Task: estimate the r2SCAN+rVV10 result for K2AsH [Cmcm].
Answer: E(VB) − E(VB−1) 0.00 eV

Task: estimate the r2SCAN meta-GGA result for TiHf3O8 [I-42m, #121].
Answer: E(VB) − E(VB−1) 0.00 eV

Q: What does r2SCAN meta-GGA give for RuMo2Se4 [P1]?
A: The E(VB) − E(VB−1) is 0.03 eV.

Q: What does r2SCAN+rVV10 give for C24H14O4 [P-1]?
A: The E(VB) − E(VB−1) is 0.24 eV.

Task: estimate the r2SCAN meta-GGA result for GaBaF5 [C2/c, #15].
Answer: E(VB) − E(VB−1) 0.00 eV

Q: What does r2SCAN+rVV10 give for CsSbS2 [P21/c, #14]?
A: The E(VB) − E(VB−1) is 0.00 eV.

Q: What does r2SCAN meta-GGA give for Mo2TbSbO9 [C2/c, #15]?
A: The E(VB) − E(VB−1) is 0.00 eV.

Q: What does r2SCAN meta-GGA give for AlLa3O6 [Cmc21, #36]?
A: The E(VB) − E(VB−1) is 0.01 eV.